First-principles data

| compound | system | theory | remark | result |
|---|---|---|---|---|
| Pt(111) surface with a 1/4 ML (2×2) oxygen overlayer in fcc hollow sites | C atom (in C5H5Ru; bonded to H, 2 C and Ru; one of 5 alike) of the adsorbed product of the step RuCp2 → Ru(C5H5)* + C5H5*, θ = 0.94 nm⁻² | PBEsol ΔSCF on r²SCAN+rVV10 geometries | its lab check passed, but had no case like this; the program warned about the relaxation's electronic state; the product may have lower forms | core-level C 1s binding energy (from the Fermi level, calibrated to one measured line) 284.63 eV |
| monoclinic ZrO2 | Al–Ga complex (Al_Zr–Ga_Zr), charge -1, spin 1/2, about C1 symmetry, nucleus: O with 1 Al at 1.95 Å and 2 Zr at 2.04 to 2.05 Å, 2.38 Å from the atom with the most spin | r²SCAN on HSE06 geometries | this charge is never the stable one; in a test radical the isotropic part was over 25% off the all-electron value | isotropic ¹⁷O hyperfine coupling a -30.3 MHz; axial ¹⁷O hyperfine coupling b (A∥ = a + 2b) -21.1 MHz |